Rb3Ta(O2)4 (rubidium tetraperoxotantalate) (space group #121) was studied in DFT-HSE06, where its calculated band gap equals 5.48 eV.
ZnTeO4 (space group #13) was studied in DFT-r2SCAN, where its calculated band gap equals 1.49 eV.
Cu12AuO4(PO4)3 (space group Cm) was studied in DFT-HSE06, where its calculated band gap equals 0.39 eV.
Sc16Ge15MoO56 (space group #12) was studied in DFT-r2SCAN, where its calculated band gap equals 0.66 eV.
Within DD-r2SCANH with spin-orbit coupling, Zn(NO3)2·2H2O (space group #14) is found to have a calculated band gap of 8.18 eV.
Ca8NiCoNb8O24 (space group #2) (spin polarisation off) was studied in DFT-r2SCAN, where its calculated band gap equals 0.00 eV.
Within TASK, Ba2ZnO3 (space group C2/c) is found to have a calculated band gap of 4.57 eV.
Within DFT-HSE06, CaY2Ge4O12 (space group #125) is found to have a calculated band gap of 5.29 eV.
Within DD-r2SCANH with spin-orbit coupling, Ca2CuZn2P3 (space group #194) is found to have a calculated band gap of 0.89 eV.
Mg7Ta16AsO48 (space group #69) was studied in DFT-HSE06, where its calculated band gap equals 0.00 eV.
CoRh2O4 (cobalt rhodite) (space group #227) was studied in r2SCAN+U, where its calculated band gap equals 1.28 eV.
Within DFT-HSE06, Ho3Au3Sb4 (space group I-43d) (remark: 4f levels left out) is found to have a calculated band gap of 0.96 eV.
Within DFT-HSE06, Ca2PbI6 (space group #166) is found to have a calculated band gap of 3.30 eV.
Within DFT-HSE06, dolomite-type SrSn(BO3)2 is found to have a calculated band gap of 5.77 eV.
Within DFT-HSE06, AsTe2 (space group C2) is found to have a calculated band gap of 0.29 eV.
Ho5AsTe5 (space group #12) was studied in DFT-HSE06 (remark: 4f levels left out), where its calculated band gap equals 0.00 eV.
BiCdS2Cl (space group #62) was studied in DFT-HSE06, where its calculated band gap equals 2.78 eV.
stannite-type Cu2ZnGeTe4 was studied in DFT-HSE06, where its calculated band gap equals 0.38 eV.
Within DFT-HSE06, Cu2BeGeTe4 (space group #82) is found to have a calculated band gap of 0.79 eV.
NaHg2O2I (space group #180) was studied in r2SCAN+rVV10, where its calculated band gap equals 1.84 eV.
ZnAlPSe (space group #160) was studied in DFT-HSE06, where its calculated band gap equals 2.93 eV.
YZr2N3 (space group #164) was studied in r2SCAN+rVV10, where its calculated band gap equals 0.00 eV.
Bi3AsTe3 (space group R3m) was studied in DFT-HSE06, where its calculated band gap equals 0.18 eV.
Cu2GeTe2S (space group Cc) was studied in DFT-HSE06, where its calculated band gap equals 0.15 eV.
Within DFT-HSE06, AgIn2SbTe2 (space group #8) is found to have a calculated band gap of 0.64 eV.
Within DFT-HSE06, LiAgCl4 (space group #15) is found to have a calculated band gap of 1.70 eV.
Within DFT-HSE06, NaCN2H (sodium hydrogen cyanamide) (space group #57) is found to have a calculated band gap of 5.65 eV.
Within DFT-HSE06, Y2CS (space group #166) is found to have a calculated band gap of 0.45 eV.
Within G0W0 with spin-orbit coupling, ZnIn2SnAs4 (space group #121) is found to have a calculated band gap of 0.36 eV.
Within DFT-HSE06, Ag2ZnSnTeS3 (space group #8) is found to have a calculated band gap of 0.90 eV.
Cu2HgGeTeSe3 (space group #8) was studied in DFT-r2SCAN, where its calculated band gap equals 0.00 eV.
ScCl3 (scandium chloride) (space group #148) was studied in DFT-HSE06, where its calculated band gap equals 5.16 eV.